DFT results

We ran HSE06 hybrid DFT on a (110) slab of cubic HfRu2Ge (hafnium ruthenium germanide) [Fm-3m] (8.8 Å thin film) (remark: doubtful: it includes the strain energy of another functional's geometry) and found that its E_surf is 2.43 J/m2.